Computed values

| Compound | Space group | Method | Result |
|---|---|---|---|
| Sc-Hf-Ir compound ScHfIr<sub>2</sub> | Fm-3m | r²SCAN | DOS within ~0.2 eV of E<sub>F</sub> 0.745 states/eV per atom; average Fermi velocity 5.100 10⁵ m/s; Drude plasma energy ħω_p averaged over directions 6.294 eV; orientation-averaged ρλ product 7.740 10⁻¹⁶ Ω m² |
| MnCo4Tl2In | Pmmm | HLE17 | DOS within ~0.2 eV of E<sub>F</sub> 0.802 states/eV per atom; spin polarization near the Fermi level -62.42 %; largest single-site spin moment (m<sub>max</sub>) 3.902 Bohr magnetons |